{"formula": "amorphous-phase Ga2O3", "case": "Ga atom (with a share of the trapped electrons; neighbours O at 1.81, 1.93 and 1.95 Å; nearest metal Ga at 2.42 Å; 1.34 Å from the defect) at an O vacancy (charge 0; the missing O was bonded to 3 Ga; nearest metals Ga at 1.3 Å, Ga at 1.8 Å, Ga at 1.9 Å, Ga at 3.2 Å and Ga at 3.4 Å)", "xc": "LAK on r²SCAN geometries", "remark": "such values missed their lab check; a learned potential made the glass; includes a lasting rearrangement of the glass", "C_Q(⁷¹Ga) [MHz]": -27.9, "electric-field-gradient (EFG) asymmetry η": 0.33}
{"formula": "gas-phase reaction e + TaCl2(NH2) → NH2⁺ + TaCl2 + 2e", "xc": "r²SCAN-D4//ωB97X-D3(BJ)", "remark": "not checked against measurements; a ground state's spin is unsure", "0 K thermochemical threshold energy [eV]": 15.47}
{"formula": "SiHCl adsorbed on Si-terminated tetragonal WSi2(112)", "xc": "rev-vdW-DF2", "nearest-neighbour distance from adsorbate Si to surface Si [Å]": 2.28, "shortest interfacial Si–W bond, adsorbate Si to surface W [Å]": 2.57, "Si-H bond length of the adsorbed species [Å]": 1.50, "Si-Cl bond length of the adsorbed species [Å]": 2.10}
{"formula": "dissociative attachment (e + NH → N + H⁻, gas phase)", "xc": "B2GP-PLYP-D3(BJ)//ωB97X-D3(BJ)", "remark": "not checked against measurements", "0 K thermochemical threshold energy [eV]": 2.84}
{"formula": "amorphous organosilica (SiCOH) with a quarter of its siloxane linkages replaced by Si-CH2-Si (represented by Si32C16O48H32)", "case": "reaction Si-C + HF → Si-F + H-C of one molecule with one Si-C bond, single site chosen for a low-energy product: bond length 1.87 Å, Si under attack with 2 O and 2 C neighbors, departing C with 2 H and 2 Si neighbors and angles to the bond of 107°, 111° and 116°", "xc": "rev-vdW-DF2 on r²SCAN+rVV10 geometries", "remark": "not checked against measurements; the glass is a bond-switching model", "energy of the pre-reaction complex relative to the gas-phase molecule and the bare glass [eV]": -0.47}
{"formula": "first transition state for Si-N bond cleavage in the silicon nitride cluster model Si(NH2)2F-NHSiH3 by H3PO4 in water", "case": "2 further explicit waters, etchant at 1 mol/L, associative path; at this point: Si-O forms", "xc": "ωB97M-V/SMD//B3LYP-D4", "Wiberg bond index of the Si–N bond to the leaving group": 0.83, "IAO charge on the central Si atom [e]": 1.89, "IAO charge on the leaving N [e]": -1.20, "Wiberg bond index (WBI) for the incipient Si–O bond": 0.06}
{"formula": "isolated neutral Fe–Nb diatomic system", "case": "for the lowest state found, signed by the polarity of the niobium end", "xc": "scalar-relativistic r²SCAN", "μ(R = 0.25 Å) [D]": 1.59, "μ(R = 0.3 Å) [D]": 4.40, "μ(R = 0.35 Å) [D]": 3.42, "μ(R = 0.4 Å) [D]": 1.83, "μ(R = 0.45 Å) [D]": 0.68, "μ(R = 0.5 Å) [D]": -0.10}
{"formula": "Ru(EtCp)2 adsorbed on hydroxylated bixbyite Y2O3(111), with 3.1 bridging OH per nm²", "case": "adsorbed without dissociation, 0.52/nm²", "xc": "r²SCAN+rVV10", "slab deformation energy [eV]": 0.05, "energy cost of distorting the adsorbate from its free geometry to its adsorbed geometry [eV]": 0.02, "interaction energy (E_int) of the distorted fragments, adsorbate and surface [eV]": -1.26, "dispersion component of the adsorption energy from the nonlocal correlation functional [eV]": -0.67}
{"formula": "amorphous In-Zn mixed oxide with a molar In-to-Zn ratio of 1:1", "case": "In atom (bonded to 5 O; 3.10 Å from the defect) at interstitial H (charge -1; as H on metal; nearest metals Zn at 1.8 Å, In at 1.9 Å, Zn at 2.0 Å, Zn at 3.0 Å and In at 3.1 Å)", "xc": "r2SCAN", "remark": "not checked against measurements; a learned potential made the glass; it may ionize in a larger cell; usually not the lowest form at this charge; without the cell's charged background, about 0.2 eV higher per unit of positive charge; with the core hole its sign may differ", "initial-state In 1s binding energy relative to the average for indium in the defect-free film [eV]": 0.39, "defect-induced initial-state shift in the In 1s binding energy of the same atom [eV]": 0.08}
{"formula": "Ru (0001), bare", "case": "tricarbonyl(trimethylenemethane)ruthenium adsorbed on a full inhibitor layer of methanesulfonic acid (bound by MeSO3H → CH3SO3* + ½ H2; 5.7 per nm²), less one molecule per cell,, 1.57 nm² of surface per supercell", "xc": "transition-state theory on optB88-vdW//r²SCAN+rVV10", "remark": "not checked against measurements; with estimated vibrations", "Arrhenius activation energy of molecular desorption at 250 °C [eV]": 0.68, "lg(k_des/s⁻¹), molecular desorption, T = 150 °C": 9.5, "lg(k_des/s⁻¹), molecular desorption, T = 250 °C": 11.0, "lg(k_des/s⁻¹), molecular desorption, T = 350 °C": 12.1}
{"formula": "one F atom replacing one O atom in amorphous In-Zn oxide (In:Zn atomic ratio 1:3)", "case": "O site originally coordinated by three Zn (1.95, 2.00, 2.03 Å) and one In (2.05 Å), E_F at the CBM, referenced to ½F2 and ½O2", "xc": "HISS", "remark": "a learned potential made the glass; not checked against measurements; one site in one model; includes a lasting rearrangement of the glass", "formation energy of the defect in the -1 charge state [eV]": 1.69}
{"formula": "Au single atom + V_Se(top) + V_Se(bottom), nearest pair, in free-standing 1T-HfSe2 monolayer", "xc": "r²SCAN+rVV10", "remark": "not checked against measurements; the empty opening is metastable; leaving the opening costs more", "ΔE‡ for passage through the sheet, relative to the landing site [eV]": 0.88}
{"formula": "4H-SiC", "case": "point defect Fe_{C}, 4H phase, quasicubic C site, charge-neutral, Fe displaced into an interstitial–vacancy-like configuration, defect density 1e20 cm⁻³", "xc": "r²SCAN + T-matrix and Boltzmann transport", "remark": "this method missed its lab check", "defect contribution to the mean phonon scattering rate at 2 THz [ns⁻¹]": 0.71, "defect contribution to the mean phonon scattering rate at 3 THz [ns⁻¹]": 6.9, "defect contribution to the mean phonon scattering rate at 4 THz [ns⁻¹]": 180, "defect contribution to the mean phonon scattering rate at 6 THz [ns⁻¹]": 220, "defect contribution to the mean phonon scattering rate at 8 THz [ns⁻¹]": 150, "defect contribution to the mean phonon scattering rate at 12 THz [ns⁻¹]": 150}
{"formula": "C2H4 on clean CoSi2(111) with a Si-Co-Si trilayer termination", "case": "adsorbed without dissociation, 0.91/nm²", "xc": "RPBE", "remark": "not checked against measurements; distant slab atoms move, so it may depend on the cell's size", "adsorption energy (negative if bound) [eV]": -0.53}
{"formula": "MgAg2In", "sg": "Fm-3m, no. 225", "xc": "r2SCAN", "remark": "not checked against measurements; the lattice has imaginary phonons at 295 K in one or more functionals", "e-ph coupling constant": 0.318, "λ_tr": 0.327, "logarithmically averaged phonon energy ħω_log [meV]": 7.79}
{"formula": "YAl3N4", "sg": "Cm, no. 8", "case": "point defect B_{i}, ordered alloy, under the most favorable growth conditions for the defect, Δμ_B = -0.43 eV relative to the elemental phase", "xc": "r²SCAN with HSE06 band edges", "remark": "a lower state may be missing; the host itself is unstable; the chemical potentials are unsure; the defect may not keep this charge in a larger cell; not checked against measurements", "E_f(q = -3, E_F = E_VBM) [eV]": 13.82}
{"formula": "amorphous SiC:H dielectric whose H atomic fraction is 42% (represented by Si40C44H60)", "case": "reaction Si-H + HCl → Si-Cl + H2 of one molecule with one Si-H bond, one representative 1.51 Å bond, attacked Si coordinated by 1 H and 3 C, leaving H by 1 Si", "xc": "transition-state theory on r²SCAN+rVV10", "remark": "not checked against measurements; the glass is a bond-switching model; may be several orders of magnitude too high; no tunnelling or back reaction", "decadic logarithm of the rate coefficient in s⁻¹ for a molecule in the site neighbouring the bond at 25 °C": -14.2, "reaction rate per bond at 25 °C in equilibrium with a gas reservoir at 1 bar (log10 of the value in s⁻¹)": -23.0}
{"formula": "Hf0.5Zr0.5O2:Y (Pca2₁, 6.25% cation-site substitution, 1.56% of O sites vacant for charge balance)", "case": "(001)-oriented film at +2% epitaxial strain, biaxial, one Hf15Zr15Y2O63 special quasirandom structure, uniform switching in which polar layers become spacers and vice versa", "xc": "LDA", "remark": "not checked against measurements", "energy of the polarization-reversed state with respect to the starting state, for a fixed dopant arrangement [meV per formula unit]": 11.5, "half of the polarisation reversal 2P_s along the c-axis [μC/cm2]": 45.6}
{"formula": "V_O near the SiO2/GaN(1-100) interface", "case": "at a depth of 5.4 Å in amorphous SiO2 from interface 2, 2-fold coordinated by Si", "xc": "HSE06", "remark": "one site in one model; this method missed its lab check", "thermodynamic charge transition level ε(+2/0) referenced to the GaN valence band maximum [eV]": 0.69, "trap depth below the GaN conduction band edge, +2/0 transition [eV]": 2.53, "(+2/0) charge transition level above the VBM of amorphous SiO2 [eV]": 1.78, "trap level (+2/0) below E_C of a-SiO2 [eV]": 5.69}
{"formula": "water-induced Si–Si bond scission in the Si(SiH3)2(OH)-SiH3 cluster model of silicon in aqueous solution", "case": "associative pathway in pure water, 6 extra explicit H2O", "xc": "ωB97M-V/C-PCM//B3LYP-D4", "remark": "this method missed its lab check; the change with temperature is unreliable", "log₁₀(k_TST/s⁻¹) per bond (pure H₂O, 80 °C)": -4.0, "log₁₀(k_TST/s⁻¹) per bond (pure H₂O, 160 °C)": -2.8}
{"formula": "gaseous Rh(Me-amd)(cod)", "case": "name: (1,5-cyclooctadiene)(N,N'-dimethylacetamidinato)rhodium", "xc": "ωB97X-D3(BJ)", "zero-point energy [eV]": 8.631}
{"formula": "transition state of the gas-phase protolysis WH2Cp2 + HCOOH → WH(HCOO)Cp2 + H2", "case": "singlet reaction channel", "xc": "ωB97X-D3(BJ)", "modulus of the imaginary frequency ω‡ [1/cm]": 538, "W···H separation in the additional bonding contact between the reactants [Å]": 2.43, "Mayer bond order of the additional W–H bond between the two reactants": 0.16, "total Hirshfeld charge of the reactant 1 fragment [e]": 0.54}
{"formula": "second TS in the aqueous Si-O bond-breaking reaction between H3PO4 and the Si(OSiH3)(OH)2-OH cluster model of SiO2", "case": "3 further explicit waters, etchant at 1 mol/L, associative path; at this point: Si-O breaks", "xc": "ωB97M-V/SMD//B3LYP-D4", "Wiberg bond index of the Si–O bond to the leaving group": 0.22, "IAO charge on the central Si atom [e]": 1.90, "IAO charge on the leaving O [e]": -0.73}
{"formula": "surface obtained by adsorbing 3.4 HF per nm² on the bare (101) face of anatase TiO2", "case": "periodic surface cell, 1.16 nm² in area", "xc": "r²SCAN+rVV10", "remark": "a rebuilt layer, which a real surface needn't reach", "average Bader charge on added F atoms coordinated to 1 Ti [e]": -0.63, "average F–Ti bond length of added F bonded to 1 Ti [Å]": 1.787}
{"formula": "gaseous W(CO)5(PF3)", "xc": "PBE0-D3(BJ)", "shortest W-C bond in the coordination sphere of the central atom [Å]": 2.033, "longest W–C coordination distance at the W center [Å]": 2.043, "W-P bond distance, center to ligand [Å]": 2.370, "intrinsic atomic orbital charge on the central W [e]": 0.04, "net atomic charge of the central tungsten atom by Bader partitioning [e]": 1.41}
{"formula": "single bromine solute atom on a substitutional site 5.2 Å below the (111) surface of molybdenum", "xc": "r²SCAN+rVV10 on rescaled rev-vdW-DF2 geometries", "remark": "the same calculation in rev-vdW-DF2 missed its lab check on pure metals", "formation energy of substitutional Br on the Mo site relative to HBr(g) − 1/2 H2(g) and Mo(s) [eV]": 4.29}
{"formula": "amorphous InGaZnO_x (In/Ga/Zn molar ratio 3/1/1)", "case": "In atom (neighbours O at 2.06, 2.08, 2.16, 2.18 and 2.25 Å; nearest metal In at 3.09 Å; 2.36 Å from the defect) at an O vacancy (charge +1; the missing O was bonded to 2 In, 1 Ga and 1 Zn; nearest metals Ga at 1.9 Å, In at 2.4 Å, In at 2.5 Å, Zn at 2.5 Å and In at 3.6 Å)", "xc": "r2SCAN", "remark": "a learned potential made the glass; it may ionize in a larger cell; this form is never the stable one in HSE06", "N_s↑ − N_s↓ in the atom's PAW sphere [electrons]": 0.010, "p spin population ρ_p inside the atom's PAW sphere [electrons]": 0.005, "d component of the site-projected spin magnetisation (PAW sphere) [electrons]": 0.003}
{"formula": "benzene adsorbed on bare monoclinic WO3(001)", "case": "coverage 0.92 per nm², intact", "xc": "HSE06-D3//r²SCAN+rVV10", "adsorption energy (negative if bound) [eV]": -0.69}
{"formula": "single Ir atom on suspended single-layer 1H-NbS2 with one V_S in the top face", "xc": "RPBE on rev-vdW-DF2 geometries", "remark": "not checked against measurements; from below, a trap on the path costs more to leave", "energy barrier for penetration through the sheet from above, measured from the landing site [eV]": 1.74, "energy barrier for penetration through the sheet from below, measured from the landing site [eV]": 0.94}
{"formula": "the gas-phase dissociative electron attachment e⁻ + CFBr → CF + Br⁻", "xc": "r²SCAN-D4//ωB97X-D3(BJ)", "remark": "not checked against measurements", "0 K thermochemical threshold energy [eV]": -0.48}
{"formula": "SiCl4 adsorbed on the fluorinated wurtzite ZnO(10-10) surface with a surface F density of 11.9 nm⁻²", "case": "adsorbed without dissociation, 0.75/nm²", "xc": "r²SCAN+rVV10", "remark": "the surface is metastable, as it has a lower form; at best metastable, as a reacted form is lower in r2SCAN+rVV10", "shortest nonbonded Cl···Zn distance between adsorbate Cl and surface Zn [Å]": 3.31, "largest change in Si-Cl bond length on adsorption [Å]": 0.017}
{"formula": "bare TiN(100)", "case": "reaction [C5H7O2]* + MoCp2H2 → H* + [C5H7O2]MoH(C5H5)2* (MoCp2H2 = bis(cyclopentadienyl)dihydridomolybdenum) at a full inhibitor layer of acetylacetone (enol) (bound by Hacac → C5H7O2* + ½ H2; 3.4 per nm²), less one molecule per cell,, 1.78 nm² cell, gas at 10 Pa", "xc": "transition-state theory on r²SCAN+rVV10", "remark": "not checked against measurements; from a constrained structure, not a true saddle; the constraint may raise the top; with estimated vibrations", "log10 of the prefactor of the reaction from the adsorbed state in s⁻¹ at 250 °C": 12.3, "log k (base 10, k in s⁻¹) for the surface reaction from the adsorbed state at 250 °C": -15.5}